First-principles data

compound & space group & theory & theoretical band gap [eV] \\
\hline
Cs$_{2}$MgNp$_{2}$S$_{6}$ & C2/m, No. 12 & DFT-HSE06 & 2.6 \\
Rb3CeAc2S6 & C2/m & r2SCAN+rVV10 & 1.1 \\